Calculated properties

Substitutional Sb on the Sn site in Zn2SnSe4 (I-42m, No. 121) (1/5 substitution) was studied in GGA-PBEsol, where its theoretical gap between filled and empty levels equals 0.000 eV. CsIF (I4/mmm) was studied in HSE, where its theoretical smallest direct gap equals 2.988 eV. The (11-20) facet of Mg2STe (R3m, No. 160) (10.6 Å slab) was studied in GGA-PBEsol, where its theoretical smallest direct gap equals 2.169 eV. A neutral O vacancy in RbLiWO4 (I-4) (28-atom cell) was studied in HSE, where its theoretical widest gap near the Fermi level equals 3.735 eV and its theoretical gap between filled and empty levels equals 3.735 eV. Substitutional Sb on the Ge site (next to 3 Ge and 1 Sn) in Sn3Ge2 (Cm, No. 8) (1/12 substitution) was studied in HSE, where its density of states within about 0.4 eV of the Fermi level equals 0.114 states/eV per atom. The (0 1 0) facet of ZrPt4Pd (Cmcm, No. 63) (5.9 Å slab) was studied in r2SCAN+SOC, where its work function equals 4.72 eV. Within HSE, Sn substituting for Al in SrAlSi2 (P-3m1) (25% Sn) is found to have a density of states within about 0.4 eV of the Fermi level of 0.222 states/eV per atom. Within r²SCAN, substitutional Ti on the Mn site in L12 MnNi3 (Pm-3m, No. 221) (1/8 substitution) is found to have a lattice constant a of 3.552 Å, a mean distance from the doped site to its 12 nearest neighbours of 2.516 Å and a change in volume per atom of 0.387 %.